Formula & Space group & Case & Method & Isotropic HFCC for ¹³C [MHz] & Dipolar part of the ¹³C hyperfine interaction, (A∥ − A$_{iso}$)/2 [MHz] & net unpaired spin inside the atomic Voronoi polyhedron [electrons] & Atomic s spin population ρ$_s$ (PAW sphere) [electrons] & Atomic p spin population ρ$_p$ (PAW sphere) [electrons] \\
\hline
4H-SiC & P6$_3$mc, hexagonal & complex formed by a S atom occupying a C lattice site and a S atom occupying a C lattice site (SC–SC), 4H polytype, charge +1, spin 1/2, on the hexagonal site of C and the quasi-cubic site of C, about Cs symmetry, nucleus: C with 4 Si at 1.84 to 1.89 Å, 1.86 Å from the atom with the most spin, mean of 2 alike & HSE & 26.2 & 1.44 & 0.027 & 0.004 & 0.003 \\